Calculated properties

## CH2OH(ads) → CH2(ads) + OH(ads) on Ru(0001)
RPBE//rev-vdW-DF2 results
activation energy (Ea) relative to the adsorbed reactant state: 0.55 eV

## monoclinic InGaZnO4 (#10), Al_Ga–Zn_Ga complex, Ga/Zn order: rows, defect charge: 0, electron spin S: 1/2, approx. point group: Cs
PBEsol on HSE06 geometries results
total spin population on the Al atoms: -0.01 electrons
total spin population on the Ga atoms: 0.00 electrons
total spin population on the In atoms: 0.00 electrons
total spin population on the O atoms: 0.91 electrons
total spin population on the Zn atoms: 0.10 electrons